DFT results

r²SCAN+rVV10 predicts that Bi3SbAs4 (Pm-3m) has a colour CIELAB (L*) of 97, a colour CIELAB (a*) of 0.00, a colour CIELAB (b*) of 0.00 and a colour CIELAB (C*) of 0.00.

r²SCAN predicts that MgPd₂PtB (P4/mmm, tetragonal) has a colour CIELAB (L*) of 84, a colour CIELAB (a*) of -4, a colour CIELAB (b*) of 9 and a colour CIELAB (C*) of 10.